Calculated properties

r²SCAN predicts that Ca2Ni3 (space group P-3m1, trigonal) (remark: without LO-TO splitting) has a highest-frequency Γ mode without LO–TO splitting of 290 cm-1. MACE-MPA-0 (machine-learned potential) predicts that Ru3Rh2Co2 (space group C2/m, monoclinic) (remark: without LO-TO splitting) has a highest-frequency Γ mode without LO–TO splitting of 214 cm-1. MACE-MPA-0 (machine-learned potential) predicts that GeSn6C (space group R3m, rhombohedral) (remark: without LO-TO splitting) has a highest-frequency Γ mode without LO–TO splitting of 423 cm-1. GGA-PBEsol gives ordered Mg0.5Hg0.25Zn0.25S (space group R3m, rhombohedral) (remark: without LO-TO splitting) a highest-frequency Γ mode without LO–TO splitting of 382 cm-1. GGA-PBEsol predicts that PdNiSi (space group P4/nmm, tetragonal) (remark: without LO-TO splitting) has a highest-frequency Γ mode without LO–TO splitting of 438 cm-1. vdW-DF-C09 predicts that SrY2H8 (space group P4/mmm, tetragonal) (remark: without LO-TO splitting) has a highest-frequency Γ mode without LO–TO splitting of 1330 cm-1. EAM (force field) gives Ni4Au2Ag3 (space group C2/m, monoclinic) (remark: without LO-TO splitting) a highest-frequency Γ mode without LO–TO splitting of 209 cm-1. rVV10 predicts that C7H8O2Te (space group P-1, triclinic) (at 4 GPa) (remark: without LO-TO splitting) has a highest-frequency Γ mode without LO–TO splitting of 3166 cm-1. PET-OMat-S (machine-learned potential) gives Rh5CuGa4 (space group P4/mmm) (remark: without LO-TO splitting) a highest-frequency Γ mode without LO–TO splitting of 233 cm-1. MACE-MPA-0 (machine-learned potential) predicts that W3Co2Cu3 (space group P-62m, hexagonal) (remark: without LO-TO splitting) has a highest-frequency Γ mode without LO–TO splitting of 216 cm-1. r2SCAN+D3(BJ) predicts that C10H6N2O4 (space group P-1, triclinic) (remark: without LO-TO splitting) has a highest-frequency Γ mode without LO–TO splitting of 3271 cm-1. PET-OMat-S (machine-learned potential) predicts that GaAl6BN8 (space group P3m1) (remark: without LO-TO splitting) has a highest-frequency Γ mode without LO–TO splitting of 1104 cm-1. HSE gives Ga2B2As3Sb (space group P3m1, trigonal) (remark: without LO-TO splitting) a highest-frequency Γ mode without LO–TO splitting of 642 cm-1. PET-OMat-S (machine-learned potential) gives MgIrNiGa (space group F-43m) (remark: without LO-TO splitting) a highest-frequency Γ mode without LO–TO splitting of 327 cm-1. GGA-PBEsol predicts that Ba3Al2Ge2 (space group Immm, orthorhombic) (remark: without LO-TO splitting) has a highest-frequency Γ mode without LO–TO splitting of 355 cm-1. PET-MAD-S 1.6 (machine-learned potential) gives ScAg2Zn (space group Fm-3m, cubic) (remark: without LO-TO splitting) a highest-frequency Γ mode without LO–TO splitting of 223 cm-1.